Calculations on SrNiGa₃ [I4mm, #107] with DFT-r2SCAN yield a ρλ figure of merit for c-axis transport of 14.05 10⁻¹⁶ Ω m². Calculations on Ba₂MgS₂I₂ [I4/mmm, #139] with DFT-PBEsol yield a minimum optical phonon frequency ω_min at the Γ point (imaginary modes negative) of 52.75 cm⁻¹, an average ε_∞ of 4.971, a mean κ_lat (T = 300 K) of 1.550 W m-1 K-1, a phonon thermal conductivity κ_ph in the plane normal to c at room temperature of 2.017 W m-1 K-1, a lattice thermal conductivity (κ_xx + κ_yy + κ_zz)/3 at room temperature with one isotope per element of 1.574 W m-1 K-1 and an isotropically averaged refractive index n(λ → ∞) of 2.230. With GAM, we obtain for TaNb₃Co₄Si₄ [P4̄3m, #215] a formation energy per atom of -0.39 eV atom⁻¹. With DFT-HSE06, we obtain for TiPdGe [F-43m] a computed lowest direct bandgap of 2.012 eV. With DFT-PBEsol, we obtain for Sr2ZnIn3 [Cm] a formation energy per atom of -0.45 eV atom⁻¹. Calculations on TaZn₂Sb [I4̄m2, #119] with M06-SX yield a computed band gap of 0.00 eV. With DFT-r2SCAN, we obtain for Pb₂SnF₈ [C2/m, #12] an atomic volume of 16.7 Å^3/atom. With DFT-PBEsol, we obtain for Rb₃VO₄ (rubidium orthovanadate) [P4̄3m, #215] a CBM effective mass of 0.82 m₀. With MACE-MPA-0 (machine-learned potential), we obtain for Zr₂V₃Ir [R3̄m, #166] an elastic stiffness constant C44 of 57.48 GPa, a polycrystalline Poisson's ratio ν (Hill average) of 0.355, a polycrystalline longitudinal sound velocity of 5.239 km s⁻¹, a S-wave velocity of the polycrystalline material of 2.485 km s⁻¹ and a θ_D from elastic constants of 326.1 K. Calculations on CdB [R-3m] with PET-OMAD-S (machine-learned potential) yield an atomic volume of 13.5 Å^3/atom. With DFT-r2SCAN, we obtain for Ba4Pd2CuAuP4 [Imm2] a formation energy per atom of -1.03 eV atom⁻¹. Calculations on Sr2RuAlO6 [Fm-3m] (+1.5% biaxial strain in the (001) plane, other dimensions held) with DFT-PBEsol (remark: not the ground state) yield a minimum optical phonon frequency ω_min at the Γ point (imaginary modes negative) of -46.71 cm⁻¹.